Q: What does transition-state theory on r2SCAN+rVV10 give for the reaction Ru(EtCp)2 → C14H17Ru* + H* (by C-H scission; Ru(EtCp)2 = bis(ethylcyclopentadienyl)ruthenium) at a full inhibitor layer of isopropanol (bound by iPrOH → C3H7O* + ½ H2; 3.8 per nm²) on Ru(0001) (clean surface) (cell footprint 1.57 nm², gas pressure set to 10 Pa) (remark: not checked against measurements; an unconfirmed saddle; the inhibitors move aside, over an unknown barrier; with estimated vibrations)?
A: The Arrhenius activation energy referenced to the adsorbed state at 250 °C is 0.55 eV, the log10 of the pre-exponential factor for the reaction from the adsorbed state in s⁻¹ at 250 °C is 12.8, the log10 of the first-order rate constant for reaction of the adsorbed species, in s⁻¹, at 250 °C is 7.6, the log10 of the reverse rate constant in s⁻¹ at 250 °C is 6.8 and the log10 of the reactive sticking coefficient at 250 °C is -5.6.

Task: estimate the transition-state theory on rev-vdW-DF2//r2SCAN+rVV10 result for the reaction [C6H6N]* + HfCp2Cl2 → Cl* + [C6H6N]Hf(C5H5)2Cl (HfCp2Cl2 = dichlorobis(cyclopentadienyl)hafnium) at a full inhibitor layer of aniline (bound by aniline → C6H6N* + ½ H2; 5.4 per nm²) on Cu(111) (clean surface) (cell footprint 1.48 nm², gas pressure set to 10 Pa) (remark: not checked against measurements; a higher saddle may lie on the way; a surface atom is drawn up, over an unknown barrier; an inhibitor lifts off the surface, over an unknown barrier; an unconfirmed saddle; with estimated vibrations).
Answer: Arrhenius activation energy referenced to the adsorbed state at 250 °C 1.76 eV, log10 of the first-order rate constant for reaction of the adsorbed species, in s⁻¹, at 250 °C -4.4, log10 of the reverse rate constant in s⁻¹ at 250 °C 2.9 and log10 of the reactive sticking coefficient at 250 °C -19.1

Task: estimate the transition-state theory on rev-vdW-DF2//r2SCAN+rVV10 result for the reaction ZrCl4 → ZrCl3* + Cl* at a full inhibitor layer of butanethiol (bound by BuSH → C4H9* + S* + ½ H2; 2.7 per nm²) on bare W(110) (1.48 nm² cell, gas at 10 Pa) (remark: not checked against measurements; from a constrained structure, not a true saddle; the inhibitors move aside, over an unknown barrier; the top may be a constrained point on the way into the layer; with estimated vibrations).
Answer: Arrhenius activation energy referenced to the adsorbed state at 250 °C 0.84 eV, log10 of the first-order rate constant for reaction of the adsorbed species, in s⁻¹, at 250 °C 5.3, log10 of the reverse rate constant in s⁻¹ at 250 °C 6.1 and log10 of the forward turnover frequency in s⁻¹ at 250 °C, neglecting the reverse reaction -0.9

Task: estimate the transition-state theory on rev-vdW-DF2//r2SCAN+rVV10 result for the reaction [C2H3O2]* + Ru(dmbd)(CO)3 → [C2H3O2]Ru(dmbd)(CO)2* + CO (Ru(dmbd)(CO)3 = tricarbonyl(2,3-dimethylbutadiene)ruthenium) at a full inhibitor layer of acetic acid (bound by AcOH + OH* → C2H3O2* + H2O; 3.4 per nm²) on non-crystalline SiO2 with 4.1 surface OH groups per square nanometer (cell footprint 1.45 nm², gas pressure set to 10 Pa) (remark: not checked against measurements; an unconfirmed saddle; one patch of a glass that a learned potential made; the slab has a lower form; with estimated vibrations).
Answer: Arrhenius activation energy referenced to the adsorbed state at 250 °C 1.64 eV, log10 of the first-order rate constant for reaction of the adsorbed species, in s⁻¹, at 250 °C -1.6, log10 of the reverse rate constant in s⁻¹ at 250 °C 9.2 and log10 of the reactive sticking coefficient at 250 °C -15.0

Q: What does transition-state theory on rev-vdW-DF2//r2SCAN+rVV10 give for the reaction C2F3O2* + H2 → CF3COOH + H* at a full inhibitor layer of CF3COOH (bound by CF3COOH + OH* → C2O2F3* + H2O; 3.6 per nm²) on non-crystalline Al2O3 with 7.2 surface OH groups per square nanometer (cell footprint 1.11 nm², gas pressure set to 10 Pa) (remark: r2SCAN+rVV10 missed its lab check on layers' densities and losses; one patch of a glass that a learned potential made; the slab has a lower form)?
A: The Arrhenius activation energy referenced to the adsorbed state at 250 °C is 1.95 eV, the log10 of the first-order rate constant for reaction of the adsorbed species, in s⁻¹, at 250 °C is -7.5, the log10 of the reverse rate constant in s⁻¹ at 250 °C is 6.6, the Ea for desorption of the gaseous product (Arrhenius, 250 °C) is 0.71 eV, the base-10 logarithm of the product desorption rate constant in s⁻¹ at 250 °C is 10.3 and the log10 of the reactive sticking coefficient at 250 °C is -20.9.

Task: estimate the transition-state theory on r2SCAN+rVV10 result for the reaction Ru(dmbd)(CO)3 → Ru(dmbd)(CO)2* + CO (Ru(dmbd)(CO)3 = tricarbonyl(2,3-dimethylbutadiene)ruthenium) on OH/NH-covered β-Si3N4(0001), with 6.0 OH nm⁻² and 6.0 NH nm⁻² (cell footprint 1.50 nm², gas pressure set to 10 Pa) (remark: this method missed its lab check on sticking probabilities; the slab has a lower form; with estimated vibrations).
Answer: Arrhenius activation energy referenced to the adsorbed state at 250 °C 1.53 eV, log10 of the pre-exponential factor for the reaction from the adsorbed state in s⁻¹ at 250 °C 13.4, log10 of the first-order rate constant for reaction of the adsorbed species, in s⁻¹, at 250 °C -1.3, log10 of the reverse rate constant in s⁻¹ at 250 °C 10.8 and log10 of the reactive sticking coefficient at 250 °C -14.0

Task: estimate the transition-state theory on optB88-vdW//r2SCAN+rVV10 result for the reaction Ru(tmm)(CO)3 → Ru(tmm)(CO)2* + CO (Ru(tmm)(CO)3 = tricarbonyl(trimethylenemethane)ruthenium) at a full inhibitor layer of butylphosphonic acid (bound by BuPO3H2 + H* → PC4H10O3* + H2; 5.1 per nm²) on dimerized Si(100)-(2×1) surface saturated with one H atom per dimer atom (cell footprint 1.18 nm², gas pressure set to 10 Pa) (remark: not checked against measurements; a surface atom is drawn up, over an unknown barrier; from a constrained structure, not a true saddle; its electronic state is in doubt; other bonds change too; with estimated vibrations).
Answer: Arrhenius activation energy referenced to the adsorbed state at 250 °C 5.32 eV, log10 of the first-order rate constant for reaction of the adsorbed species, in s⁻¹, at 250 °C -36.8 and log10 of the reactive sticking coefficient at 250 °C -48.6

Task: estimate the transition-state theory on r2SCAN+rVV10 result for the reaction MoCl5 → MoCl4* + Cl* at a full inhibitor layer of trimethoxy(phenyl)silane (bound by SiPh(OMe)3 → SiC8H11O2* + CH3O*; 1.1 per nm²) on bare TiN(100) (1.78 nm² cell, gas at 10 Pa) (remark: not checked against measurements; its electronic state is in doubt; with estimated vibrations).
Answer: Arrhenius activation energy referenced to the adsorbed state at 400 °C 1.08 eV, log10 of the pre-exponential factor for the reaction from the adsorbed state in s⁻¹ at 400 °C 13.2, log10 of the first-order rate constant for reaction of the adsorbed species, in s⁻¹, at 400 °C 5.1, log10 of the reverse rate constant in s⁻¹ at 400 °C 8.5 and log10 of the forward turnover frequency in s⁻¹ at 400 °C, neglecting the reverse reaction 4.1

Task: estimate the transition-state theory on optB88-vdW//r2SCAN+rVV10 result for the reaction [CH2O]* + Mo(NtBu)2(NMe2)2 → NMe2* + [CH2O]Mo(NtBu)2(NMe2)* (Mo(NtBu)2(NMe2)2 = bis(tert-butylimido)bis(dimethylamido)molybdenum) at a full inhibitor layer of trimethoxy(propyl)silane (bound by Si(nPr)(OMe)3 → SiC5H13O2* + CH2O* + ½ H2; 2.0 per nm²), less one molecule per cell, on bare Mo(110) (1.54 nm² cell, gas at 10 Pa) (remark: not checked against measurements; with estimated vibrations).
Answer: Arrhenius activation energy referenced to the adsorbed state at 250 °C 1.08 eV, log10 of the first-order rate constant for reaction of the adsorbed species, in s⁻¹, at 250 °C -1.0, log10 of the reverse rate constant in s⁻¹ at 250 °C 2.6 and log10 of the forward turnover frequency in s⁻¹ at 250 °C, neglecting the reverse reaction -3.7

Task: estimate the transition-state theory on optB88-vdW//r2SCAN+rVV10 result for the reaction Cl* + SiHCl3 → H* + SiCl4 on Si0.5Ge0.5(100)-(2×1), with one Cl on each dimer atom (1.22 nm² cell, gas at 10 Pa) (remark: r2SCAN+rVV10 missed its lab check on sticking probabilities; one random arrangement of the alloy).
Answer: Arrhenius activation energy referenced to the adsorbed state at 250 °C 1.63 eV, log10 of the first-order rate constant for reaction of the adsorbed species, in s⁻¹, at 250 °C -4.1, log10 of the reverse rate constant in s⁻¹ at 250 °C -5.5 and log10 of the reactive sticking coefficient at 250 °C -17.6

Task: estimate the transition-state theory on r2SCAN+rVV10 result for the reaction CoCp(CO)2 → Co(C5H5)(CO)* + CO (CoCp(CO)2 = dicarbonyl(cyclopentadienyl)cobalt) on Cu2O(100) slab with 5.6 bridge-bonded OH per nm² (native Cu oxide model) (cell footprint 1.43 nm², gas pressure set to 10 Pa) (remark: this method missed its lab check on sticking probabilities; a structure isn't fully relaxed).
Answer: Arrhenius activation energy referenced to the adsorbed state at 250 °C 0.98 eV, log10 of the pre-exponential factor for the reaction from the adsorbed state in s⁻¹ at 250 °C 12.0, log10 of the first-order rate constant for reaction of the adsorbed species, in s⁻¹, at 250 °C 2.6, log10 of the reverse rate constant in s⁻¹ at 250 °C 11.7 and log10 of the reactive sticking coefficient at 250 °C -10.5

Q: What does transition-state theory on r2SCAN+rVV10 give for the reaction O-H* + Ru(EtCp)2 → O-Ru(EtCp)* + EtCpH (Ru(EtCp)2 = bis(ethylcyclopentadienyl)ruthenium) at a full inhibitor layer of aniline (bound by aniline + OH* → C6H6N* + H2O; 2.3 per nm²), less one molecule per cell, on hydroxylated monoclinic ZrO2 (-111) surface with a bridging OH density of 4.5 nm⁻² (cell footprint 1.33 nm², gas pressure set to 10 Pa) (remark: not checked against measurements; an unconfirmed saddle; with estimated vibrations)?
A: The Arrhenius activation energy referenced to the adsorbed state at 250 °C is 2.31 eV, the log10 of the pre-exponential factor for the reaction from the adsorbed state in s⁻¹ at 250 °C is 12.5, the log10 of the first-order rate constant for reaction of the adsorbed species, in s⁻¹, at 250 °C is -9.8, the log10 of the reverse rate constant in s⁻¹ at 250 °C is 8.7 and the log10 of the reactive sticking coefficient at 250 °C is -17.6.

Q: What does transition-state theory on rev-vdW-DF2//r2SCAN+rVV10 give for the reaction NH2* + BuSH → SBu* + NH3 (BuSH = butanethiol) on a-Si2N2O with NH2, OH and NH surface densities of 1.7, 3.4 and 3.4 nm⁻² (cell footprint 1.18 nm², gas pressure set to 10 Pa) (remark: this method missed its lab check on sticking probabilities; its edge-sharing tetrahedra may be unusually reactive; one patch of a glass that a learned potential made; the slab has a lower form)?
A: The Arrhenius activation energy referenced to the adsorbed state at 250 °C is 1.19 eV, the log10 of the first-order rate constant for reaction of the adsorbed species, in s⁻¹, at 250 °C is 0.1, the log10 of the reverse rate constant in s⁻¹ at 250 °C is 3.6 and the log10 of the reactive sticking coefficient at 250 °C is -11.5.

Task: estimate the transition-state theory on rev-vdW-DF2//r2SCAN+rVV10 result for the reaction O-H* + RuO4 → O-RuO3(OH)* on non-crystalline TiO2 with 4.1 surface OH groups per square nanometer (cell footprint 1.46 nm², gas pressure set to 10 Pa) (remark: this method missed its lab check on sticking probabilities; one patch of a glass that a learned potential made).
Answer: Arrhenius activation energy referenced to the adsorbed state at 250 °C 1.07 eV, log10 of the first-order rate constant for reaction of the adsorbed species, in s⁻¹, at 250 °C 1.1, log10 of the reverse rate constant in s⁻¹ at 250 °C 9.7 and log10 of the forward turnover frequency in s⁻¹ at 250 °C, neglecting the reverse reaction -7.5

Q: What does transition-state theory on HSE06-D3(BJ)//r2SCAN+rVV10 give for the reaction [C4H12NSi]* + Ru(tmm)(CO)3 → [C4H12NSi]Ru(tmm)(CO)2* + CO (Ru(tmm)(CO)3 = tricarbonyl(trimethylenemethane)ruthenium) at a full inhibitor layer of bis(dimethylamino)dimethylsilane (bound by SiMe2(NMe2)2 + H* → SiC4H12N* + C2H7N; 3.1 per nm²) on non-crystalline Ta2O5 with 4.7 surface OH groups per square nanometer (cell footprint 1.27 nm², gas pressure set to 10 Pa) (remark: not checked against measurements; an unconfirmed saddle; one patch of a glass that a learned potential made; the slab has a lower form; with estimated vibrations)?
A: The Arrhenius activation energy referenced to the adsorbed state at 250 °C is 1.86 eV, the log10 of the first-order rate constant for reaction of the adsorbed species, in s⁻¹, at 250 °C is -5.0, the log10 of the reverse rate constant in s⁻¹ at 250 °C is 7.4 and the log10 of the reactive sticking coefficient at 250 °C is -19.4.

Q: What does transition-state theory on optB88-vdW//r2SCAN+rVV10 give for the reaction O-H* + Ru(EtCp)(dmpd) → O-Ru(EtCp)* + Hdmpd (Ru(EtCp)(dmpd) = (2,4-dimethylpentadienyl)(ethylcyclopentadienyl)ruthenium) on amorphous HfO2 with 6.7 OH per nm² (1.19 nm² cell, gas at 10 Pa) (remark: r2SCAN+rVV10 missed its lab check on sticking probabilities; one patch of a glass that a learned potential made)?
A: The Arrhenius activation energy referenced to the adsorbed state at 250 °C is 1.19 eV, the log10 of the first-order rate constant for reaction of the adsorbed species, in s⁻¹, at 250 °C is 0.5, the log10 of the reverse rate constant in s⁻¹ at 250 °C is 7.3 and the log10 of the reactive sticking coefficient at 250 °C is -4.3.